Simulation summary

[AM05] ordered Sn0.125Si0.875 in Pm, (100) plane strained biaxially by +1.5%: lowest ω_opt(Γ) (< 0 if imaginary) = -34.51 cm-1
[GGA-PBE] indium(III) fluoride (InF3) in Pm-3m, (110) biaxial strain, ε∥ = -3%, ε⊥ = 0: lowest ω_opt(Γ) (< 0 if imaginary) = 51.32 cm-1
[r²SCAN] ordered Ge0.5Si0.5O2 in P321, (0001) plane strained biaxially by -2%: average electron effective mass = 0.56 m₀
[PET-OMat-S (machine-learned potential)] InGaN2 in P-4m2: ΔHf = -0.2 eV/atom
[r²SCAN] Na2MnF6 (sodium manganese fluoride) in P-3m1: largest local spin magnetic moment μ_spin = 2.830 μB
[GFN1-xTB (tight binding)] Nb2Mo2S3Se5 in P3m1: lowest ω_opt(Γ) (< 0 if imaginary) = -27.34 cm-1
[AM05] B2 CuPd in Pm-3m, (001) plane strained biaxially by -2%: mean magnitude of the group velocity on the Fermi surface = 3.824 10⁵ m/s, E(ε) − E(0) = 3.312 meV per atom, average in-plane stress (tensile positive) = -1.255 GPa
[HSE06@PBE] InGaSeTe in R3m, +2.4% biaxial strain in the (0001) plane, other dimensions held (remark: doubtful: the gap is so narrow that the bands may be crossed or inverted): computed minimum direct band gap = 0.154 eV